Simulation summary

We ran rev-vdW-DF2 on the elementary step AlH2(hfac)* → hfac* + AlH2* over Cu(111) (hfac: hexafluoroacetylacetonate) (remark: DFT didn't follow the whole path) and found that its d(Al–O) at the transition state for the bond being cleaved is 3.96 Å, its TS imaginary mode frequency with a frozen slab (absolute value) is 32 cm^-1, its total net Bader charge of the adsorbed species in the TS geometry is -0.20 e and its E_ZPE(TS) − E_ZPE(IS) is -0.03 eV.
We ran rev-vdW-DF2 on loss of the acetylacetonate ligand from Al(acac)Cl2* giving AlCl2* + acac* on Al-terminated NiAl(100) (acac: acetylacetonate) (remark: DFT didn't follow the whole path) and found that its d(Al–O) at the transition state for the bond being cleaved is 3.25 Å, its TS imaginary mode frequency with a frozen slab (absolute value) is 32 cm^-1, its total net Bader charge of the adsorbed species in the TS geometry is -3.08 e and its E_ZPE(TS) − E_ZPE(IS) is -0.04 eV.